Calculated properties

According to r2SCAN on HSE06 geometries, an Al_Zr-N_O pair in ordered Hf0.5Zr0.5O2 (No. 7) (polar orthorhombic phase, Hf and Zr in alternate (001) planes, charge +1, spin 1/2, on the O site with 1 Hf and 2 Zr at a mean 2.11 Å, about C1 symmetry, nucleus: Hf with 6 O at 2.03 to 2.20 Å and 1 N at 2.34 Å, 2.34 Å from the atom with the most spin) has an integrated spin magnetization in the atom's Voronoi volume of -0.010 electrons.
According to rev-vdW-DF2, AlH3(N(CH3)3) adsorbed on Mo(110) precovered with 2.9 (CH3)3CN per nm² (in-plane cell area 1.75 nm²) (remark: it may split as it lands) has a Bader charge on the adsorbate (net) of -0.06 e, a Δφ on adsorption of -0.67 eV and an upper end of the adsorbate's harmonic vibrational spectrum of 3098 cm⁻¹.
According to r2SCAN+rVV10, the reaction Si-O + HCl → Si-Cl + H-O of one molecule with one Si-O bond in SiOₓ (amorphous, x = 1.5, cell formula Si44O66) (attack on Si bonded to 3 O and 1 Si, at one 1.66 Å bond chosen for a low-energy TS, the leaving O linking 2 Si at 121°) (remark: this method missed its lab check on reaction energies; the glass is a bond-switching model) has a Gibbs energy of reaction Δ_rG (25 °C, all partial pressures 1 bar) of 0.81 eV, a Gibbs energy of reaction Δ_rG (400 °C, all partial pressures 1 bar) of 1.37 eV and a Gibbs energy of reaction Δ_rG (900 °C, all partial pressures 1 bar) of 2.07 eV.
At the r2SCAN with half a core hole level, an O atom (neighbours Zn at 2.01 Å (which has 5 O), Zn at 2.02 Å (4 O), Zn at 2.12 Å (4 O), In at 2.21 Å (5 O)) in amorphous InGaZnO_x (In/Ga/Zn molar ratio 5/1/6) (no defects, quench #7, broadening = 1 eV, energy calibrated to expt. ZnO peak) (remark: not checked against measurements; a learned potential made the glass) shows an O K-edge σ_abs at peak 1 of 2 of 0.96 Mb and an O K-edge XANES peak height (absolute cross section, 2nd of 2 peaks) of 0.92 Mb.
According to RPBE//rev-vdW-DF2, Ru(cyclo[CH2CHCHCHCHCH]) adsorbed on Ru(10-15) precovered with 11.8 O per nm² (1.35 nm² cell) (remark: the same calculation in rev-vdW-DF2 missed its lab check on clean surfaces; the layer rearranges into a higher form than its reference, and a lower one may exist; an adsorbate's ring lies on the surface, and has nearly left its metal; the search may have missed a lower arrangement of the layer; it binds differently on the clean surface) has a coverage-induced change in adsorption energy from the clean surface (positive if weaker) of 1.95 eV.
According to HSE06 on r2SCAN geometries, an O atom (bonded to 4 In at 2.07 to 2.28 Å) in amorphous InGaZnO_x (In/Ga/Zn molar ratio 10/1/1) (non-defective cell, melt-quench realization 7) (remark: such values missed their lab check; a learned potential made the glass) has a nuclear quadrupole coupling constant C_Q of ¹⁷O of -2.44 MHz.
According to binary-encounter-Bethe (BEB) theory on G0W0 levels//ωB97X-D3(BJ), gaseous TiCl3(OMe) (name: trichloro(methoxo)titanium) (remark: not checked against measurements) has an electron-impact total ionization cross section (TICS) at 12 eV of 0.152 Å², an electron-impact total ionization cross section (TICS) at 15 eV of 2.36 Å², an electron-impact total ionization cross section (TICS) at 20 eV of 6.59 Å², an electron-impact total ionization cross section (TICS) at 30 eV of 12.4 Å², an electron-impact total ionization cross section (TICS) at 50 eV of 17.1 Å² and an electron-impact total ionization cross section (TICS) at 70 eV of 18.1 Å².
At the RPBE//rev-vdW-DF2 level, AlF adsorbed on Al-terminated NiAl(100) (remark: the same calculation in rev-vdW-DF2 missed its lab check) shows a binding energy to the surface (negative if bound) of -2.34 eV and a formation energy with Al(s), HF(g) and H2(g) as reference states of -2.28 eV.
According to PBE0-D3(BJ) on r2SCAN+rVV10 geometries, the reaction Sn-O + H2O → Sn-OH + H-O of one molecule with one Sn-O bond in ZnSnO3 glass (one scissile bond of 2.02 Å picked for a low-energy TS, attacked Sn centre bearing 5 O, departing O bearing 1 Zn and 2 Sn at 117° and 141° to the scissile bond) (remark: barely checked against measurements; a learned potential made the glass; other bonds change too; probably about 0.2 eV too low, to judge by coupled cluster on molecules; the search is unsure in glasses with a metal; the energy may include a settling of the glass) has a relative TS energy ΔE_TS (w.r.t. the gas-phase reactant and guest-free glass) of 0.27 eV.
According to r²SCAN, Si_C at the Si core of the 90° Shockley partial dislocation in silicon carbide (SiC) (No. 216) (Burgers vector 1/6⟨112⟩, line along ⟨110⟩, glide plane (111), core structure: glide set, with the double-period reconstruction, one defect per 12.3 Å of line) has a d_min(Si–X) in bulk, X = any neighboring atom, charge state 0 of 2.15 Å, a Löwdin atomic charge on Si in the bulk (q = 0) of -0.18 e and a bulk defect relaxation volume (q = 0) of 15.8 Å^3.
According to r2SCAN+rVV10, a coherent periodic TiO2/GeO2 multilayer in the anatase structure with (001)-oriented layers (cation planes per layer: 5 and 1 alternating, stress: 0, space group: I-4m2, axes: ideal anatase cell, a ≤ b) (remark: not checked against measurements) has an a of 3.748 Å, a b of 3.748 Å, a cell length c of 9.574 Å and a V/f.u. of 33.62 Å^3.
According to HSE06, interstitial O atom in the vicinity of the a-HfO2/a-In3GaZn2O8 interface (in HfO2 (amorphous), d = 0.8 Å from interface 2, bonded neighbours 3 Hf + 1 Zn and 3 Hf + 1 Zn in charge states 0 and -2, respectively) (remark: one site in one model; this method missed its lab check) has an A_iso(17O) of the atom with the highest spin population, q = -1 of -69.2 MHz.
According to B3LYP-D4/C-PCM, the intermediate along the hydrolytic pathway breaking the Ge-Si bond of GeH3-SiH3 (cluster model for SiGe) by water, aided by NH3, in aqueous medium (3 further explicit waters, etchant at 1 mol/L, direct path with no adduct; at this point: with the bond broken and a new group on the center) has a r(Ge–Si_leaving) of 4.464 Å, a d(Ge–O) of the new bond of 1.829 Å and a ∠(new ligand–central atom–leaving group) of 40 °.
According to r2SCAN on HSE06 geometries, a technetium substitutional on zinc in B4 ZnO (charge +1, spin 2, about Cs symmetry, nucleus: O with 3 Zn at 2.02 to 2.04 Å and 1 Tc at 2.05 Å, 2.05 Å from the atom with the most spin) has a ¹⁷O quadrupolar coupling constant C_Q of -1.27 MHz and an integrated spin magnetization in the atom's Voronoi volume of 0.107 electrons.
At the HSE06 on r2SCAN geometries level, an O atom (bonded to 3 In and 1 Zn at 1.99 to 2.29 Å) in amorphous In-Zn oxide (In:Zn = 5:1) (defect-free, quenched sample 4) (remark: such values missed their lab check; a learned potential made the glass; the sign means little, as η is near 1) shows a nuclear quadrupole coupling constant C_Q of ¹⁷O of 2.48 MHz.
According to r2SCAN+rVV10//rev-vdW-DF2, HCHO* → HCO* + H* on Ir(111) precovered with 7.8 CO/nm² (in-plane cell area 1.03 nm²) (remark: the same calculation in rev-vdW-DF2 missed its lab check on clean surfaces' barriers; the layer rearranges into a higher form than its reference, and a lower one may exist; any barrier to entering the layer is left out; the saddle is mainly another motion than the bond's breaking) has an E_TS − E(gas-phase reactant) of -0.81 eV.
At the r²SCAN level, an O atom (bonded to 3 Ga; 3.46 Å from the defect) at interstitial H (charge +1; as a hydroxyl; nearest metals Ga at 2.5 Å, Ga at 2.6 Å, In at 2.8 Å, Ga at 2.8 Å and In at 2.9 Å) in amorphous indium gallium oxide with an atomic In:Ga ratio of 1:5 (remark: not checked against measurements; a learned potential made the glass; without the cell's charged background, about 0.2 eV higher per unit of positive charge; with the core hole its sign may differ) shows a ΔE_B(O 1s, initial state) with respect to the pristine-film O average of -0.09 eV and an O 1s binding energy shift in the initial-state approximation, relative to the same atom without the defect of -0.12 eV.
At the r2SCAN+rVV10 level, the etch step (*Si)SiCl3 + *Si-Cl → *Si-*Si + SiCl4(g), where the two that stay were already bonded before the step (SiCl4 leaving, with a neighbour's Cl; once the site has reacted with 2 Cl2; Ge in place of one of the site's Si neighbours) on dimer-reconstructed Si(100)-(2×1) surface with each dimer atom capped by one Cl (surface area of 1.18 nm² per cell) (remark: this method missed its lab check on desorption; a better way to the gas may need less; a ligand bridges two atoms, which the equation doesn't show; includes the strain of a crowded layer; other bonds change too) shows a desorption energy (E_des) of the gas-phase product of 0.33 eV.
According to CCSD(T)//ωB97X-D3(BJ), the gas-phase protolysis SiH2I2 + HBr → SiH2BrI + HI (remark: the same calculation in ωB97M-V missed its lab check on activation energies; its basis overbinds saddles with such heavy atoms, so the barrier is probably too low) has a 298 K activation enthalpy for the singlet channel measured from the separated-reactant asymptote of 147.4 kJ mol⁻¹.
According to r²SCAN, an O atom (bonded to 1 In, 1 Ga and 1 Zn; 3.37 Å from the defect) at an O vacancy (charge 0; the missing O was bonded to 1 In, 1 Ga and 1 Zn; nearest metals Zn at 2.1 Å, In at 2.3 Å, Ga at 2.5 Å, Ga at 2.6 Å and Zn at 3.2 Å) in amorphous InGaZnO_x (In/Ga/Zn molar ratio 3/2/1) (remark: such values missed their lab check; a learned potential made the glass) has a nuclear quadrupole coupling constant C_Q of ¹⁷O of 4.92 MHz and an electric-field-gradient (EFG) asymmetry η of 0.58.
According to r²SCAN, an O atom (neighbours Ga at 1.83 Å (which has 4 O), Ga at 1.84 Å (4 O), In at 2.46 Å (6 O); 2.91 Å from the defect) at an O vacancy (charge +1; the missing O was bonded to 3 Ga; nearest metals Ga at 1.6 Å, Ga at 1.8 Å, Ga at 2.1 Å, In at 3.1 Å and Ga at 3.6 Å) in amorphous In-Ga oxide (In:Ga = 1:2) (remark: not checked against measurements; a learned potential made the glass; it may ionize in a larger cell; this form is never the stable one in HSE06) has an isotropic ¹⁷O hyperfine constant a_iso of -59.5 MHz, a smallest-magnitude ¹⁷O A-tensor principal component of -49.1 MHz, a principal value of A(¹⁷O) with the second-largest magnitude of -49.3 MHz and a principal ¹⁷O hyperfine coupling constant of largest magnitude of -80.1 MHz.
According to LDA, planar-constrained hexagonal h-AlN with 25% of the cations replaced by Be and 25% by Ge (fully relaxed, single Al24Be12Ge12N48 SQS) (remark: not checked against measurements) has a lattice constant a of 3.162 Å and a c-axis length of 4.340 Å.
According to r²SCAN, an O atom (bonded to 1 In and 2 Ga; 3.55 Å from the defect) at an O vacancy (charge +2; the missing O was bonded to 3 In and 1 Ga; nearest metals In at 2.4 Å, In at 2.5 Å, Ga at 2.7 Å, In at 2.7 Å and Ga at 3.2 Å) in amorphous indium gallium oxide with an atomic In:Ga ratio of 1:1 (remark: such values missed their lab check; a learned potential made the glass; the structure isn't a minimum in HSE06) has a nuclear quadrupole coupling constant C_Q of ¹⁷O of 5.07 MHz and an electric-field-gradient (EFG) asymmetry η of 0.13.
According to rev-vdW-DF2, the reaction MoO2Br2* + H* → MoO2Br* + HBr* on Si-terminated Mo5Si3(110) (remark: a much lower path may exist) has a Mo–Br distance in the transition state, breaking bond of 3.07 Å, a TS Br···H distance (bond formation) of 1.48 Å, a transition-state imaginary-mode wavenumber with immobile slab atoms, sign dropped of 15 cm⁻¹, a q_Bader(ads) at the TS of -0.66 e and a ZPE(TS) − ZPE(reactant state) of -0.04 eV.